gas-phase reaction Ir(allyl)(cod) → Ir(cod) + allyl, cod: 1,5-cyclooctadiene | r2SCAN-D4//PBE0-D3(BJ) (remark: not checked against measurements) | bond dissociation enthalpy at 298 K: 364.4 kJ/mol
gas-phase reaction SiH3(NMe2) → SiH3 + NMe2 | CCSD(T)//PBE0-D3(BJ) (remark: not checked against measurements) | bond dissociation enthalpy at 298 K: 375.2 kJ/mol
the gas-phase reaction ZnMe(OiPr) → Zn(OiPr) + Me | CCSD(T)//PBE0-D3(BJ) (remark: the same calculation in ωB97M-V missed its lab check) | bond dissociation enthalpy at 298 K: 324.3 kJ/mol
gas-phase reaction SrH2 → SrH + H | r2SCAN-D4//PBE0-D3(BJ) (remark: not checked against measurements) | bond dissociation enthalpy at 298 K: 231.9 kJ/mol
gas-phase reaction Mo(NtBu)2(OtBu)2 → Mo(NtBu)2(OtBu) + OtBu | PBE0-D3(BJ) (remark: not checked against measurements) | bond dissociation enthalpy at 298 K: 385.9 kJ/mol | reaction entropy at 298 K and 1 bar: 232 J/(mol K)
the gas-phase reaction Nb(NtBu)I3 → Nb(NtBu)I2 + I | PBE0-D3(BJ) (remark: not checked against measurements) | bond dissociation enthalpy at 298 K: 306.5 kJ/mol | reaction entropy at 298 K and 1 bar: 166 J/(mol K)
gas-phase reaction Ca(iPr-fmd)2 → Ca(iPr-fmd) + iPr-fmd, iPr-fmd: N,N'-diisopropylformamidinato | ωB97M(2)//PBE0-D3(BJ) (remark: not checked against measurements) | bond dissociation enthalpy at 298 K: 438.3 kJ/mol
gas-phase reaction NbF5(OH2) → NbF5 + H2O | ωB97M-V//PBE0-D3(BJ) (remark: not checked against measurements) | bond dissociation enthalpy at 298 K: 79.6 kJ/mol | Gibbs energy of reaction at 298 K and 1 bar: 41 kJ/mol | Gibbs energy of reaction at 500 K and 1 bar: 16 kJ/mol | Gibbs energy of reaction at 700 K and 1 bar: -8 kJ/mol
gas-phase reaction BCpCl2 → BCl2 + Cp | ωB97M(2)//PBE0-D3(BJ) (remark: not checked against measurements) | bond dissociation enthalpy at 298 K: 366.4 kJ/mol
the gas-phase reaction Sr(hfac)2 → Sr(hfac) + hfac, hfac: hexafluoroacetylacetonato | ωB97M(2)//PBE0-D3(BJ) (remark: not checked against measurements) | bond dissociation enthalpy at 298 K: 530.8 kJ/mol
gas-phase reaction TeCl(OiPr) → TeCl + OiPr | r2SCAN-D4//PBE0-D3(BJ) (remark: not checked against measurements; spin-orbit coupling is treated only roughly) | bond dissociation enthalpy at 298 K: 212.4 kJ/mol
gas-phase reaction Sc(acac)3 → Sc(acac)2 + acac, acac: acetylacetonato | PBE0-D3(BJ) (remark: not checked against measurements; the functionals disagree widely) | bond dissociation enthalpy at 298 K: 434.7 kJ/mol | reaction entropy at 298 K and 1 bar: 199 J/(mol K)
gas-phase reaction W(C2H4)(CO)5 → W(C2H4)(CO)4 + CO | ωB97M-V//PBE0-D3(BJ) (remark: this method missed its lab check) | bond dissociation enthalpy at 298 K: 149.2 kJ/mol | Gibbs energy of reaction at 298 K and 1 bar: 103 kJ/mol | Gibbs energy of reaction at 500 K and 1 bar: 70 kJ/mol | Gibbs energy of reaction at 700 K and 1 bar: 37 kJ/mol
gas-phase reaction SiCl3(StBu) → SiCl3 + StBu | ωB97M-V//PBE0-D3(BJ) (remark: not checked against measurements) | bond dissociation enthalpy at 298 K: 368.6 kJ/mol | Gibbs energy of reaction at 298 K and 1 bar: 314 kJ/mol | Gibbs energy of reaction at 500 K and 1 bar: 274 kJ/mol | Gibbs energy of reaction at 700 K and 1 bar: 235 kJ/mol
gas-phase reaction Zr(NMe2)4 → Zr(NMe2)3 + NMe2 | ωB97M-V//PBE0-D3(BJ) (remark: not checked against measurements) | bond dissociation enthalpy at 298 K: 367.7 kJ/mol | Gibbs energy of reaction at 298 K and 1 bar: 314 kJ/mol | Gibbs energy of reaction at 500 K and 1 bar: 275 kJ/mol | Gibbs energy of reaction at 700 K and 1 bar: 237 kJ/mol
gas-phase reaction Ga(acnac) → Ga + acnac, acnac: 4-methylamino-3-penten-2-onato | ωB97M-V//PBE0-D3(BJ) (remark: not checked against measurements) | bond dissociation enthalpy at 298 K: 393.6 kJ/mol | Gibbs energy of reaction at 298 K and 1 bar: 349 kJ/mol | Gibbs energy of reaction at 500 K and 1 bar: 320 kJ/mol | Gibbs energy of reaction at 700 K and 1 bar: 290 kJ/mol
the gas-phase reaction BH2(OH) → BH(OH) + H | PBE0-D3(BJ) (remark: not checked against measurements) | bond dissociation enthalpy at 298 K: 416.9 kJ/mol | reaction entropy at 298 K and 1 bar: 116 J/(mol K)
gas-phase reaction Bi(SH)3 → Bi(SH)2 + SH | r2SCAN-D4//PBE0-D3(BJ) (remark: not checked against measurements) | bond dissociation enthalpy at 298 K: 222.1 kJ/mol
gas-phase reaction Nb(NtBu)Et3 → Nb(NtBu)Et2 + Et | r2SCAN-D4//PBE0-D3(BJ) (remark: not checked against measurements) | bond dissociation enthalpy at 298 K: 251.0 kJ/mol
the gas-phase reaction HfF4(OMe2) → HfF4 + Me2O | CCSD(T)//PBE0-D3(BJ) (remark: not checked against measurements) | bond dissociation enthalpy at 298 K: 91.1 kJ/mol
gas-phase reaction GeMe3(hfac) → GeMe3 + hfac, hfac: hexafluoroacetylacetonato | ωB97M(2)//PBE0-D3(BJ) (remark: not checked against measurements) | bond dissociation enthalpy at 298 K: 376.4 kJ/mol
gas-phase reaction SnHMe3 → SnHMe2 + Me | r2SCAN-D4//PBE0-D3(BJ) | bond dissociation enthalpy at 298 K: 265.4 kJ/mol
the gas-phase reaction P(OH)3 → P(OH)2 + OH | PBE0-D3(BJ) (remark: not checked against measurements) | bond dissociation enthalpy at 298 K: 424.5 kJ/mol | reaction entropy at 298 K and 1 bar: 165 J/(mol K)
gas-phase reaction Zr(tBu)(NMe2)3 → Zr(NMe2)3 + tBu | CCSD(T)//PBE0-D3(BJ) (remark: not checked against measurements) | bond dissociation enthalpy at 298 K: 265.3 kJ/mol
gas-phase reaction Ta(iPr)F4 → TaF4 + iPr | ωB97M-V//PBE0-D3(BJ) | bond dissociation enthalpy at 298 K: 257.5 kJ/mol | Gibbs energy of reaction at 298 K and 1 bar: 204 kJ/mol | Gibbs energy of reaction at 500 K and 1 bar: 167 kJ/mol | Gibbs energy of reaction at 700 K and 1 bar: 130 kJ/mol
gas-phase reaction CoCp(CO)(NCMe) → CoCp(NCMe) + CO, NCMe: acetonitrile | ωB97M(2)//PBE0-D3(BJ) (remark: this method missed its lab check; far from the other functionals; a ground state's spin is unsure) | bond dissociation enthalpy at 298 K: 256.1 kJ/mol
gas-phase reaction PMe2(iPr) → PMe2 + iPr | r2SCAN-D4//PBE0-D3(BJ) | bond dissociation enthalpy at 298 K: 254.4 kJ/mol
gas-phase reaction GeMe3(OCH2CF3) → GeMe3 + OCH2CF3 | PBE0-D3(BJ) (remark: not checked against measurements) | bond dissociation enthalpy at 298 K: 385.7 kJ/mol | reaction entropy at 298 K and 1 bar: 189 J/(mol K)
gas-phase reaction MgCp(tBu) → MgCp + tBu | r2SCAN-D4//PBE0-D3(BJ) (remark: not checked against measurements) | bond dissociation enthalpy at 298 K: 172.1 kJ/mol
gas-phase reaction TeMe(iPr) → TeMe + iPr | PBE0-D3(BJ) (remark: spin-orbit coupling is treated only roughly) | bond dissociation enthalpy at 298 K: 195.1 kJ/mol | reaction entropy at 298 K and 1 bar: 172 J/(mol K)
gas-phase reaction AsBr3 → AsBr2 + Br | CCSD(T)//PBE0-D3(BJ) | bond dissociation enthalpy at 298 K: 239.8 kJ/mol
gas-phase reaction Ag(hfac)(N2) → Ag(hfac) + N2, hfac: hexafluoroacetylacetonato | ωB97M(2)//PBE0-D3(BJ) (remark: not checked against measurements) | bond dissociation enthalpy at 298 K: 39.8 kJ/mol